DFT results

| Crystal | Symmetry | System | Functional | Remark | Result |
|---|---|---|---|---|---|
| C8 Ta6 Zr3 | P3̄1m | (112̄2) facet | RPBE | - | adsorption energy of C by RPBE 0.64 eV |
| Ge3 Rh5 | P6₃/mcm | (0001) facet | RPBE | - | adsorption energy of C by RPBE 2.48 eV |
| Al6C3N2 | R-3m | (0001) surface | RPBE | - | adsorption energy of C by RPBE 3.52 eV |
| Ir14 Mo10 Ru15 Zn21 | C2/m | (0 0 1) facet | RPBE | - | adsorption energy of C by RPBE 3.05 eV |
| In6 Ir1 Li9 Mg1 Pd7 | P2 | - | RPBE | +2.57 eV and +2.38 eV on other faces | adsorption energy of C by RPBE 2.30 eV |
| Ir2ZnB2 | I4/mmm | (103) surface | RPBE | - | adsorption energy of C by RPBE 3.23 eV |
| Ni2GeSb | Pmmn | (012) surface, slab: large | RPBE | - | adsorption energy of C by RPBE 3.17 eV; adsorption energy of CH3 by RPBE 0.67 eV; adsorption energy of C less that of CH3 by RPBE 2.50 eV |
| Co1 Ge1 Zn1 | P4/nmm | (0 0 1) facet | RPBE | - | adsorption energy of C by RPBE 3.59 eV; adsorption energy of CH3 by RPBE 0.60 eV; adsorption energy of C less that of CH3 by RPBE 2.98 eV |
| Ge1 Ni1 Y1 | Pnma | (1 0 1) facet | RPBE | - | adsorption energy of C by RPBE 2.52 eV |
| H3 Mo16 Ta2 Te24 | P1̄ | (0 0 1) facet, slab: large | RPBE | - | adsorption energy of C by RPBE 3.41 eV; adsorption energy of O by RPBE -0.62 eV; adsorption energy of C less that of O by RPBE 4.03 eV |
| As2 Ga1 Ru3 | Pnma | (1 0 1) facet | RPBE | - | adsorption energy of C by RPBE 2.02 eV |
| B1 In1 Pd8 | R3̄ | (0001) facet | RPBE | - | adsorption energy of C by RPBE 2.64 eV; adsorption energy of CH3 by RPBE 1.08 eV; adsorption energy of C less that of CH3 by RPBE 1.56 eV |
| BaAc2O4 | R-3m | (01-15) surface | RPBE | - | adsorption energy of C by RPBE 4.28 eV |
| Si4 Ti3 Zr1 | Pmmn | (1 1 2) facet | RPBE | - | adsorption energy of C by RPBE 2.14 eV |
| Ge1 In2 Ni2 | P3̄m1 | (0001) facet | RPBE | - | adsorption energy of C by RPBE 3.15 eV; adsorption energy of CH3 by RPBE 0.66 eV; adsorption energy of C less that of CH3 by RPBE 2.49 eV |
| Ir2Be2Zn | P4/mbm | (210) surface | RPBE | - | adsorption energy of C by RPBE 1.41 eV |
| CoNiSi | Pnma | (210) surface | RPBE | - | adsorption energy of C by RPBE 2.45 eV; adsorption energy of O by RPBE -0.16 eV; adsorption energy of C less that of O by RPBE 2.61 eV |
| L10 FePd | P4/mmm | (101) surface | RPBE | - | adsorption energy of C by RPBE 2.61 eV; adsorption energy of O by RPBE 0.10 eV; adsorption energy of C less that of O by RPBE 2.52 eV |
| Ga2 Pr1 Pt1 | Cmcm | (0 1 0) facet, slab: large | RPBE | - | adsorption energy of C by RPBE 3.12 eV; adsorption energy of CO by RPBE -0.76 eV; adsorption energy of C less that of CO by RPBE 3.89 eV |
| In31 Ir1 Sb32 | Cm | - | RPBE | relaxed again to a volume 9% larger than its try's | adsorption energy of C by RPBE 2.78 eV |
| Ni18 Pd3 Ta7 | P2₁/m | (0 0 1) facet | RPBE | - | adsorption energy of C by RPBE 3.45 eV; adsorption energy of O by RPBE -0.52 eV; adsorption energy of C less that of O by RPBE 3.97 eV |
| La2 Pb1 Pd2 | P4/mbm | (2 0 1) facet | RPBE | - | adsorption energy of C by RPBE 3.20 eV; adsorption energy of CH3 by RPBE 0.68 eV; adsorption energy of C less that of CH3 by RPBE 2.51 eV |
| AcCoSi | P213 | (110) surface | RPBE | - | adsorption energy of C by RPBE 1.94 eV |
| palladseite (Pd₁₇Se₁₅) | - | (1 0 0) facet | RPBE | - | adsorption energy of C by RPBE 3.41 eV |
| Pb1 Pt1 Y1 | P6̄2m | (112̄1) facet | RPBE | - | adsorption energy of C by RPBE 3.13 eV; adsorption energy of CH3 by RPBE 0.79 eV; adsorption energy of C less that of CH3 by RPBE 2.33 eV |
| Ca12RhCu11As12 | P-62m | (11-24) surface | RPBE | - | adsorption energy of C by RPBE 2.79 eV |
| CeCo4B4-type YRh₄B₄ | - | (0 0 1) facet | RPBE | - | adsorption energy of C by RPBE 2.02 eV |
| In1 Pd1 Sn1 | F4̄3m | (1 1 1) facet, slab: large | RPBE | - | adsorption energy of C by RPBE 4.59 eV; adsorption energy of CH3 by RPBE 0.85 eV; adsorption energy of C less that of CH3 by RPBE 3.73 eV |
| Al1 Fe1 | P4/mmm | (1 1 0) facet | RPBE | - | adsorption energy of C by RPBE 2.04 eV; adsorption energy of O by RPBE -0.64 eV; adsorption energy of C less that of O by RPBE 2.69 eV |
| Fe24 Ti1 Zn7 | Cm | (0 0 1) facet | RPBE | - | adsorption energy of C by RPBE 3.08 eV; adsorption energy of O by RPBE -0.70 eV; adsorption energy of C less that of O by RPBE 3.79 eV |
| Ni12In6TaTe12 | P21/m | (010) surface | RPBE | relaxed again to a volume 8% larger than its try's | adsorption energy of C by RPBE 4.32 eV |
| Al1 Ge1 Si2 W2 | P4mm | (0 0 1) facet, slab: large | RPBE | - | adsorption energy of C by RPBE 1.50 eV; adsorption energy of O by RPBE -0.96 eV; adsorption energy of C less that of O by RPBE 2.46 eV |